Relaxed structures from a DFT study of these cases:
- an O vacancy with added H near the interface of orthorhombic Hf0.5Zr0.5O2(100) on amorphous SiO2
- an O vacancy near the interface of orthorhombic Hf0.5Zr0.5O2(100) on amorphous SiO2

They can include metastable forms and reference structures, such as a clean host or a free molecule. Learned potentials proposed many of the starting structures, and made any amorphous part.

A periodic cell (HHf25O173Si37Zr25, charge +2, net moment 1 μB), relaxed in r2SCAN:
261
Lattice="11.3069 0 0 0.0483 11.343 0 0 0 25.8547" pbc="T T T"
O 11.173 10.27 0.035
O 2.818 5.995 0.053
O 6.734 1.083 0.163
O 4.709 7.784 0.226
O 9.301 1.896 0.292
O 0.326 6.761 0.286
O 7.158 8.814 0.272
O 2.439 10.857 0.332
O 4.856 4.167 0.422
Zr 9.095 4.127 0.942
Hf 1.052 4.951 0.941
Zr 2.43 1.848 0.959
Zr 4.607 5.93 1.239
Zr 11.315 8.591 1.171
Hf 3.643 9.528 1.342
Zr 6.862 10.725 1.27
Hf 10.476 0.614 1.427
Hf 5.901 2.811 1.353
Hf 8.221 7.414 1.384
O 1.947 8.436 1.747
O 8.812 10.733 1.72
O 4.264 1.585 1.795
O 10.905 3.694 1.838
O 6.548 6.241 1.832
O 7.689 3.336 2.426
O 2.023 3.424 2.449
O 0.957 1.088 2.471
O 9.923 7.935 2.543
O 5.369 10.128 2.471
O 3.205 5.607 2.606
O 8.869 5.635 2.58
O 6.512 1.048 2.746
O 4.184 7.954 2.737
O 11.058 10.236 2.68
O 0.703 6.161 2.911
O 5.296 4.009 3.032
O 7.507 8.678 2.982
O 3.042 10.725 3.021
O 9.801 1.615 3.111
Zr 0.268 2.863 3.626
Zr 7.053 5.125 3.643
Zr 2.419 7.331 3.618
Zr 4.674 0.573 3.68
Zr 9.287 9.701 3.716
Hf 7.977 1.833 4.019
Hf 3.434 4.1 3.995
Hf 10.302 6.318 4.005
Hf 5.693 8.593 4.012
Hf 1.252 10.909 3.997
O 3.501 2.009 4.459
O 10.34 4.255 4.509
O 5.847 6.542 4.49
O 1.26 8.81 4.459
O 8.106 11.11 4.53
O 0.514 1.3 5.047
O 7.308 3.572 5.055
O 2.775 5.832 5.095
O 9.587 8.105 5.054
O 5.078 10.355 5.054
O 1.689 3.574 5.233
O 8.487 5.84 5.227
O 6.178 1.308 5.324
O 3.968 8.096 5.299
O 10.742 10.399 5.277
O 4.682 4.268 5.718
O 0.211 6.54 5.699
O 6.988 8.827 5.7
O 2.488 11.095 5.711
O 9.18 2.025 5.77
Zr 2.317 1.822 6.298
Zr 9.122 4.096 6.301
Zr 4.593 6.362 6.298
Zr 0.093 8.637 6.274
Zr 6.875 10.898 6.298
Hf 10.381 0.642 6.629
Hf 5.851 2.907 6.647
Hf 8.147 7.426 6.604
Hf 3.666 9.694 6.623
Hf 1.381 5.151 6.653
O 6.451 6.234 7.126
O 1.941 8.568 7.124
O 4.153 1.744 7.185
O 10.969 4.003 7.172
O 8.69 10.867 7.207
O 0.836 1.145 7.62
O 9.916 7.957 7.643
O 7.621 3.446 7.701
O 3.163 5.67 7.695
O 5.423 10.25 7.678
O 11.04 10.23 7.846
O 2.02 3.407 7.938
O 8.792 5.691 7.865
O 4.301 7.999 7.88
O 6.537 1.167 7.979
O 7.538 8.58 8.328
O 9.772 1.811 8.448
O 5.261 3.955 8.433
O 0.771 6.268 8.35
O 3.072 10.832 8.388
Zr 6.948 5.23 8.93
Zr 2.531 7.448 8.892
Zr 9.229 9.739 8.914
Zr 4.737 0.651 8.982
Zr 0.205 2.911 8.959
Hf 10.236 6.419 9.183
Hf 1.225 10.835 9.166
Hf 7.906 1.936 9.277
Hf 5.72 8.737 9.297
Hf 3.44 4.059 9.361
O 5.731 6.642 9.688
O 1.229 8.774 9.652
O 10.3 4.336 9.862
O 8.366 0.042 10.02
O 3.536 1.988 10.004
O 0.584 1.222 10.139
O 9.639 8.146 10.225
O 2.749 5.839 10.271
O 5.176 10.492 10.284
O 7.436 3.653 10.431
O 8.414 6.008 10.425
O 10.741 10.347 10.391
O 3.923 8.232 10.543
O 6.217 1.485 10.643
O 1.619 3.556 10.636
O 7.119 9.053 10.907
O 4.729 4.334 11.035
O 11.319 6.534 11.036
O 2.263 10.861 11.125
H 9.261 2.25 11.202
Zr 2.184 1.566 11.542
Zr 9.052 4.39 11.549
Zr 4.471 6.44 11.465
Zr 0.173 8.644 11.466
Hf 10.065 0.399 11.669
Zr 6.768 11.022 11.721
Hf 8.251 7.623 11.837
Hf 1.262 5.269 11.878
Hf 5.91 3.072 12.145
O 6.412 6.462 12.155
O 1.879 8.234 12.281
Hf 3.387 9.544 12.328
O 10.855 4.001 12.537
O 0.269 1.515 12.61
O 8.494 11.315 12.62
O 3.039 5.817 12.853
O 9.897 8.237 12.884
O 3.479 0.988 12.979
O 8.797 5.879 13.024
O 10.984 10.37 12.956
O 5.206 10.42 13.108
O 6.083 1.309 13.169
O 7.473 3.876 13.215
O 4.627 7.803 13.182
O 1.888 3.294 13.291
Si 0.275 2.887 13.448
O 7.298 8.388 13.51
O 4.524 3.441 13.572
Si 6.125 7.324 13.575
Si 4.8 0.523 13.82
O 0.82 5.868 13.783
Si 10.359 9.31 14.043
Si 7.817 5.214 14.171
O 2.723 9.887 14.173
Si 2.299 6.135 14.344
Si 3.164 3.517 14.412
O 6.501 6.102 14.614
O 0.343 8.725 14.791
O 11.014 2.651 14.885
O 9.233 9.631 15.149
O 2.896 4.895 15.2
O 2.576 7.46 15.189
Si 1.906 8.94 15.185
O 4.762 0.674 15.438
O 2.863 2.344 15.483
O 8.68 4.987 15.5
O 0.359 0.25 16.002
Si 11.048 1.72 16.212
Si 4.101 1.838 16.396
O 9.519 7.353 16.415
O 5.056 3.161 16.535
O 9.497 1.536 16.617
Si 9.228 8.941 16.64
Si 9.419 5.771 16.731
O 1.817 9.53 16.702
O 10.81 4.991 17.011
Si 0.574 10.455 17.176
O 0.549 2.591 17.303
O 7.499 3.084 17.314
O 7.803 9.154 17.426
O 10.483 9.635 17.415
Si 6.042 3.6 17.748
O 3.67 1.414 17.901
Si 8.69 2.168 17.867
Si 11.098 3.792 18.083
O 6.111 5.18 18.121
O 8.66 5.592 18.128
O 0.912 11.241 18.547
O 8.046 0.959 18.705
O 9.746 3.098 18.689
Si 7.081 8.928 18.894
Si 7.342 5.824 19
O 5.556 2.787 19.057
O 5.464 9.086 19.167
O 0.732 4.326 19.251
O 7.306 7.393 19.299
Si 4.259 1.874 19.362
O 1.309 6.917 19.673
O 7.794 9.961 19.912
Si 8.441 0.069 19.989
Si 0.312 10.927 20.016
O 10.068 11.259 20.063
O 4.73 0.563 20.155
Si 1.137 5.435 20.313
O 0.523 9.357 20.254
O 3.297 2.679 20.409
O 7.459 5.06 20.413
O 3.086 8.757 20.429
Si 1.573 8.212 20.618
Si 4.698 8.823 20.592
O 2.546 5.083 21.001
O 0.975 0.476 21.144
O 5.046 4.441 21.213
O 7.983 0.879 21.286
O 5.203 7.464 21.326
Si 3.553 3.924 21.448
O 0.03 5.524 21.508
Si 4.695 0.174 21.729
Si 6.568 4.635 21.685
O 5.08 9.948 21.699
O 1.183 7.79 22.155
O 7.176 3.264 22.261
O 3.261 0.413 22.381
Si 7.229 1.67 22.434
Si 1.691 0.658 22.559
O 5.745 1.052 22.588
O 6.522 5.8 22.827
Si 0.391 6.484 22.757
Si 5.452 7.015 22.855
O 3.415 3.645 23.052
O 1.402 2.129 23.179
O 4.046 6.566 23.536
O 1.527 5.822 23.714
O 10.392 6.737 23.663
O 1.222 10.914 23.667
O 8.099 1.427 23.787
O 6.026 8.228 23.788
Si 2.526 2.838 24.14
Si 2.714 6.651 24.431
O 2.289 8.223 24.805
O 3.325 1.726 24.991
Si 7.928 1.922 25.282
Si 10.171 6.441 25.254
Si 5.755 8.726 25.282
Si 1.123 11.095 25.25
O 1.882 3.566 25.512
O 10.66 4.781 25.521
O 7.421 3.421 25.648
O 5.163 10.182 25.713
O 0.603 1.22 25.798
O 8.626 5.908 25.814
O 9.677 7.998 25.846

A periodic cell (HHf25O173Si37Zr25, charge +2, net moment 1 μB), relaxed in r2SCAN:
261
Lattice="11.3069 0 0 0.0483 11.343 0 0 0 25.8547" pbc="T T T"
O 11.18 10.283 0.031
O 2.867 6.013 0.142
O 6.726 1.071 0.154
O 4.941 7.655 0.199
O 7.257 8.84 0.242
O 9.299 1.883 0.281
O 0.33 6.777 0.309
O 4.863 4.105 0.405
O 2.442 10.921 0.363
Zr 2.428 1.843 0.928
Zr 9.11 4.119 0.922
Hf 1.086 4.967 0.904
Hf 3.548 9.282 1.003
Zr 11.287 8.608 1.168
Hf 5.914 2.773 1.348
Zr 4.638 5.846 1.261
Zr 6.825 10.693 1.252
Hf 10.463 0.611 1.422
Hf 8.226 7.399 1.379
O 8.793 10.737 1.743
O 4.254 1.589 1.778
O 10.915 3.691 1.818
O 6.588 6.196 1.847
O 1.856 8.452 1.871
O 7.691 3.321 2.423
O 2.032 3.414 2.434
O 5.315 10.095 2.395
O 0.932 1.092 2.465
O 9.908 7.927 2.547
O 8.895 5.608 2.574
O 4.165 7.92 2.629
O 6.494 1.018 2.746
O 3.219 5.594 2.654
O 11.036 10.234 2.687
O 0.706 6.13 2.937
O 5.29 4.014 3.013
O 7.482 8.675 2.961
O 9.787 1.617 3.113
O 3.004 10.734 3.054
Zr 4.592 0.513 3.601
Zr 0.264 2.853 3.593
Zr 7.058 5.111 3.623
Zr 2.419 7.336 3.585
Zr 9.265 9.695 3.699
Hf 5.641 8.595 3.928
Hf 7.953 1.812 4.004
Hf 3.423 4.081 3.992
Hf 10.306 6.301 3.99
Hf 1.249 10.889 3.975
O 3.49 1.989 4.469
O 10.329 4.236 4.514
O 5.822 6.535 4.467
O 1.234 8.795 4.5
O 8.102 11.098 4.55
O 9.572 8.089 5.049
O 5.067 10.338 5.028
O 0.501 1.288 5.054
O 7.298 3.551 5.051
O 2.756 5.82 5.121
O 1.671 3.564 5.226
O 8.464 5.826 5.211
O 3.935 8.091 5.238
O 6.179 1.291 5.34
O 10.696 10.386 5.292
O 4.68 4.259 5.715
O 0.171 6.516 5.728
O 6.962 8.809 5.672
O 2.455 11.084 5.739
O 9.166 2.009 5.779
Zr 4.583 6.355 6.246
Zr 2.295 1.81 6.269
Zr 9.119 4.081 6.269
Zr 0.078 8.624 6.255
Zr 6.856 10.876 6.264
Hf 10.372 0.628 6.616
Hf 5.85 2.89 6.618
Hf 1.378 5.14 6.638
Hf 8.128 7.417 6.561
Hf 3.649 9.678 6.581
O 6.437 6.214 7.117
O 1.935 8.546 7.125
O 4.135 1.739 7.184
O 10.955 3.986 7.184
O 8.657 10.88 7.263
O 0.82 1.138 7.648
O 9.88 7.966 7.648
O 7.611 3.436 7.696
O 3.167 5.654 7.701
O 5.394 10.242 7.665
O 8.785 5.678 7.843
O 4.301 7.984 7.842
O 2.006 3.401 7.932
O 11.026 10.216 7.853
O 6.517 1.145 7.985
O 7.517 8.573 8.308
O 5.263 3.935 8.44
O 0.768 6.263 8.352
O 3.058 10.808 8.388
O 9.754 1.798 8.469
Zr 4.693 0.658 8.93
Zr 0.183 2.911 8.948
Zr 6.942 5.222 8.898
Zr 2.527 7.44 8.858
Zr 9.209 9.716 8.898
Hf 7.885 1.941 9.246
Hf 10.222 6.402 9.151
Hf 5.702 8.726 9.249
Hf 1.212 10.833 9.152
Hf 3.432 4.067 9.322
O 1.237 8.774 9.649
O 5.729 6.649 9.675
O 10.286 4.332 9.858
O 3.499 1.983 9.97
O 8.407 0.112 10.19
O 0.506 1.201 10.19
O 9.64 8.125 10.212
O 2.751 5.838 10.269
O 5.17 10.489 10.28
O 7.464 3.615 10.447
O 8.39 6.005 10.403
O 10.736 10.322 10.384
O 3.918 8.235 10.522
O 6.159 1.486 10.615
O 1.608 3.553 10.626
O 7.171 9.12 10.851
O 4.735 4.337 11.03
O 11.317 6.524 11.023
O 2.264 10.883 11.124
Zr 4.476 6.445 11.444
Zr 0.171 8.61 11.435
Zr 2.195 1.589 11.53
Hf 10.168 0.442 11.604
Zr 9.067 4.407 11.553
Zr 6.686 11.053 11.618
Hf 8.247 7.633 11.795
Hf 1.284 5.276 11.865
Hf 5.92 3.101 12.145
O 6.416 6.503 12.139
O 1.871 8.239 12.279
Hf 3.379 9.54 12.3
O 10.875 4.02 12.524
O 0.302 1.536 12.643
O 8.449 0.114 12.743
O 3.055 5.842 12.849
O 9.89 8.26 12.86
O 3.502 1.061 12.958
O 8.802 5.919 13.012
O 10.929 10.424 12.951
O 5.191 10.455 13.067
O 6.111 1.315 13.154
O 7.465 3.923 13.225
O 4.626 7.838 13.159
O 1.913 3.338 13.279
Si 0.302 2.928 13.451
Si 6.13 7.379 13.55
O 7.29 8.459 13.453
O 4.556 3.477 13.586
H 8.405 0.097 13.709
Si 4.804 0.556 13.799
O 0.831 5.894 13.769
Si 10.359 9.319 14.021
O 2.721 9.921 14.144
Si 7.827 5.266 14.169
Si 2.306 6.167 14.336
Si 3.185 3.555 14.411
O 6.523 6.178 14.605
O 0.346 8.755 14.764
O 11.039 2.732 14.891
O 9.218 9.668 15.113
O 2.908 4.931 15.197
O 2.576 7.499 15.176
Si 1.909 8.98 15.169
O 4.77 0.7 15.416
O 2.869 2.371 15.467
O 8.699 5.037 15.491
O 0.372 0.322 15.961
Si 11.069 1.791 16.214
Si 4.102 1.859 16.386
O 9.532 7.4 16.407
O 5.051 3.183 16.527
O 9.509 1.588 16.587
Si 9.221 8.984 16.628
Si 9.429 5.815 16.734
O 1.806 9.59 16.675
O 10.819 5.043 17.039
Si 0.572 10.531 17.143
O 0.554 2.655 17.319
O 7.495 3.1 17.287
O 7.795 9.181 17.408
O 10.474 9.714 17.364
Si 6.041 3.61 17.745
Si 8.691 2.195 17.848
O 3.671 1.415 17.88
Si 11.089 3.841 18.117
O 6.107 5.186 18.131
O 8.647 5.621 18.111
O 0.838 0.011 18.494
O 8.062 0.968 18.668
O 9.73 3.128 18.68
Si 7.076 8.945 18.887
O 5.564 2.767 19.035
Si 7.339 5.84 19.004
O 5.463 9.091 19.164
O 0.677 4.35 19.327
O 7.313 7.412 19.287
Si 4.258 1.867 19.35
O 1.29 6.922 19.677
O 7.802 9.981 19.888
Si 8.448 0.089 19.967
Si 0.32 10.967 19.965
O 4.723 0.552 20.137
O 0.546 9.387 20.056
O 10.075 11.286 20.05
O 3.294 2.678 20.385
O 7.475 5.077 20.412
Si 1.169 5.458 20.363
O 3.083 8.765 20.402
Si 1.552 8.258 20.562
Si 4.691 8.815 20.591
O 2.631 5.118 20.929
O 0.995 0.449 21.129
O 5.085 4.378 21.188
O 7.986 0.9 21.257
O 5.189 7.453 21.323
Si 3.574 3.926 21.42
O 0.172 5.544 21.641
Si 4.699 0.172 21.717
Si 6.588 4.627 21.685
O 5.083 9.946 21.691
O 1.08 7.958 22.091
O 7.224 3.27 22.262
O 3.269 0.42 22.371
Si 7.24 1.674 22.423
Si 1.698 0.656 22.55
O 5.75 1.068 22.556
O 6.5 5.781 22.823
Si 0.446 6.637 22.809
Si 5.464 7.028 22.863
O 3.39 3.682 23.021
O 1.404 2.135 23.145
O 4.086 6.687 23.63
O 10.396 6.787 23.669
O 6.174 8.225 23.722
O 1.226 10.927 23.665
O 8.096 1.403 23.778
O 1.599 6.203 23.847
Si 2.521 2.856 24.109
Si 2.819 6.939 24.632
O 3.319 1.742 24.958
O 2.646 8.469 25.143
Si 10.184 6.449 25.25
Si 5.884 8.681 25.222
Si 1.134 11.108 25.248
Si 7.924 1.905 25.272
O 1.874 3.587 25.469
O 10.678 4.795 25.501
O 7.43 3.408 25.638
O 5.207 10.105 25.615
O 0.592 1.233 25.785
O 8.637 5.903 25.806
O 9.678 7.995 25.847

A periodic cell (HHf25O173Si37Zr25, charge +3), relaxed in r2SCAN:
261
Lattice="11.3069 0 0 0.0483 11.343 0 0 0 25.8547" pbc="T T T"
O 9.707 7.968 0.002
O 11.196 10.265 0.048
O 2.869 5.99 0.099
O 6.73 1.074 0.164
O 4.935 7.665 0.238
O 7.269 8.835 0.248
O 9.302 1.893 0.296
O 0.36 6.777 0.315
O 2.47 10.936 0.327
O 4.873 4.142 0.39
Zr 2.389 1.835 0.994
Zr 9.106 4.103 0.966
Hf 1.102 4.988 1.027
Hf 3.6 9.36 1.132
Zr 11.31 8.605 1.202
Hf 5.901 2.78 1.347
Zr 4.65 5.862 1.298
Zr 6.841 10.698 1.26
Hf 10.455 0.606 1.434
Hf 8.227 7.391 1.398
O 8.799 10.734 1.736
O 4.239 1.596 1.776
O 10.922 3.684 1.84
O 6.6 6.191 1.848
O 1.889 8.449 1.857
O 7.673 3.314 2.431
O 5.321 10.078 2.401
O 0.932 1.075 2.466
O 2.017 3.386 2.461
O 3.135 5.573 2.593
O 8.892 5.602 2.587
O 9.91 7.92 2.552
O 6.473 1.023 2.745
O 4.171 7.894 2.674
O 11.037 10.226 2.692
O 0.684 6.135 2.926
O 5.269 4.061 2.983
O 7.488 8.664 2.966
O 3.011 10.704 2.984
O 9.783 1.613 3.111
Zr 4.608 0.511 3.632
Zr 0.242 2.841 3.644
Zr 2.428 7.325 3.635
Zr 7.062 5.108 3.655
Zr 9.27 9.688 3.724
Hf 7.946 1.806 4.024
Hf 3.422 4.078 4.001
Hf 10.293 6.303 4.024
Hf 5.663 8.58 3.97
Hf 1.256 10.877 3.987
O 3.502 1.99 4.452
O 10.33 4.239 4.521
O 5.827 6.526 4.47
O 1.245 8.791 4.483
O 8.091 11.091 4.529
O 0.509 1.271 5.044
O 5.068 10.329 5.029
O 7.29 3.547 5.053
O 2.767 5.807 5.099
O 9.57 8.087 5.059
O 1.677 3.551 5.235
O 8.471 5.821 5.229
O 6.178 1.282 5.339
O 3.939 8.079 5.264
O 10.719 10.379 5.284
O 4.681 4.249 5.707
O 0.201 6.524 5.71
O 6.966 8.802 5.68
O 2.491 11.08 5.699
O 9.173 2.009 5.763
Zr 2.31 1.801 6.293
Zr 9.11 4.073 6.308
Zr 4.585 6.345 6.284
Zr 0.075 8.624 6.281
Zr 6.858 10.873 6.291
Hf 10.369 0.626 6.626
Hf 5.84 2.88 6.646
Hf 8.127 7.415 6.601
Hf 3.656 9.677 6.615
Hf 1.373 5.131 6.655
O 6.438 6.216 7.119
O 1.931 8.557 7.127
O 4.138 1.73 7.191
O 10.956 3.99 7.175
O 8.675 10.855 7.205
O 0.827 1.129 7.62
O 9.896 7.943 7.646
O 7.608 3.427 7.7
O 3.156 5.655 7.69
O 5.406 10.236 7.678
O 2.007 3.394 7.938
O 8.778 5.675 7.864
O 4.294 7.982 7.863
O 11.028 10.214 7.85
O 6.519 1.149 7.993
O 0.764 6.258 8.349
O 7.519 8.577 8.322
O 9.759 1.799 8.448
O 5.252 3.943 8.432
O 3.06 10.816 8.377
Zr 6.936 5.213 8.925
Zr 2.522 7.43 8.88
Zr 9.215 9.734 8.911
Zr 4.72 0.635 8.987
Zr 0.191 2.9 8.958
Hf 10.225 6.406 9.177
Hf 1.215 10.834 9.163
Hf 7.891 1.922 9.279
Hf 5.705 8.727 9.291
Hf 3.433 4.043 9.354
O 5.724 6.637 9.684
O 1.229 8.766 9.658
O 10.295 4.331 9.861
O 8.356 0.031 10.025
O 3.525 1.977 10.001
O 0.565 1.215 10.147
O 9.631 8.137 10.223
O 2.744 5.825 10.266
O 5.143 10.473 10.306
O 7.428 3.641 10.433
O 8.406 5.997 10.419
O 10.732 10.339 10.389
O 3.907 8.217 10.534
O 1.611 3.547 10.633
O 6.208 1.47 10.654
O 7.109 9.046 10.901
O 4.723 4.324 11.037
O 11.321 6.535 11.03
O 2.264 10.866 11.108
H 9.255 2.245 11.207
Zr 2.174 1.567 11.542
Zr 9.044 4.383 11.549
Zr 4.47 6.422 11.46
Zr 0.153 8.644 11.459
Hf 10.064 0.399 11.668
Zr 6.766 11.02 11.73
Hf 8.246 7.61 11.821
Hf 1.26 5.261 11.864
Hf 5.907 3.068 12.157
O 6.409 6.452 12.153
O 1.893 8.245 12.262
Hf 3.419 9.556 12.27
O 10.856 4.009 12.526
O 0.259 1.516 12.624
O 8.492 11.312 12.622
O 3.029 5.823 12.849
O 9.882 8.235 12.876
O 10.979 10.359 12.946
O 3.477 0.991 12.973
O 8.796 5.879 13.017
O 5.196 10.419 13.119
O 6.08 1.306 13.182
O 7.471 3.878 13.223
O 4.625 7.801 13.167
O 1.883 3.304 13.286
Si 0.268 2.897 13.447
O 7.284 8.4 13.491
O 4.518 3.446 13.579
Si 6.12 7.321 13.568
Si 4.792 0.526 13.827
O 0.812 5.896 13.771
Si 10.341 9.308 14.035
O 2.688 9.876 14.113
Si 7.825 5.217 14.176
Si 2.294 6.146 14.341
Si 3.155 3.522 14.415
O 6.513 6.115 14.616
O 0.328 8.721 14.781
O 11.004 2.709 14.888
O 9.214 9.627 15.137
O 2.882 4.903 15.196
O 2.569 7.474 15.184
Si 1.889 8.949 15.166
O 4.735 0.67 15.443
O 2.846 2.35 15.483
O 8.699 5.005 15.499
O 0.352 0.301 15.953
Si 11.041 1.767 16.208
Si 4.078 1.837 16.404
O 9.532 7.373 16.436
O 5.036 3.156 16.546
O 9.493 1.567 16.613
Si 9.231 8.962 16.641
Si 9.423 5.789 16.742
O 1.815 9.588 16.662
O 10.813 5.022 17.051
Si 0.571 10.518 17.135
O 0.541 2.627 17.309
O 7.482 3.084 17.326
O 7.811 9.164 17.434
O 10.487 9.688 17.384
Si 6.022 3.589 17.763
O 3.641 1.409 17.905
Si 8.684 2.178 17.87
Si 11.089 3.812 18.115
O 6.085 5.168 18.145
O 8.632 5.599 18.119
O 0.85 0.004 18.485
O 8.062 0.952 18.703
O 9.731 3.112 18.698
Si 7.096 8.937 18.905
Si 7.322 5.821 19.005
O 5.536 2.761 19.064
O 5.485 9.114 19.188
O 0.698 4.325 19.313
O 7.297 7.393 19.297
Si 4.227 1.865 19.369
O 1.277 6.922 19.652
O 7.843 9.953 19.918
Si 8.47 0.071 19.989
Si 0.341 10.972 19.957
O 0.562 9.392 20.057
O 10.101 11.301 20.08
O 4.677 0.551 20.172
Si 1.171 5.453 20.33
O 3.268 2.682 20.411
O 7.461 5.064 20.419
O 3.096 8.739 20.404
Si 1.559 8.249 20.542
Si 4.703 8.824 20.599
O 2.638 5.147 20.91
O 1.047 0.441 21.122
O 5.077 4.365 21.241
O 8 0.87 21.288
O 5.22 7.463 21.328
Si 3.554 3.941 21.422
O 0.171 5.531 21.613
Si 4.696 0.176 21.748
Si 6.592 4.614 21.698
O 5.059 9.946 21.722
O 1.078 7.948 22.074
O 7.237 3.261 22.274
Si 7.254 1.664 22.435
O 3.286 0.446 22.454
Si 1.702 0.64 22.561
O 5.762 1.065 22.576
O 6.52 5.779 22.834
Si 0.443 6.623 22.775
Si 5.497 7.033 22.861
O 3.314 3.725 23.026
O 1.382 2.102 23.198
O 4.101 6.696 23.614
O 10.406 6.76 23.662
O 6.177 8.223 23.749
O 1.219 10.9 23.665
O 8.109 1.403 23.795
O 1.605 6.194 23.809
Si 2.48 2.885 24.12
Si 2.824 6.916 24.589
O 3.36 1.834 24.995
Si 10.208 6.431 25.239
O 2.637 8.421 25.186
Si 5.879 8.676 25.248
Si 1.131 11.097 25.246
Si 7.927 1.912 25.282
O 1.839 3.591 25.503
O 10.71 4.797 25.548
O 5.205 10.103 25.644
O 7.428 3.412 25.657
O 0.596 1.224 25.786
O 8.668 5.884 25.815
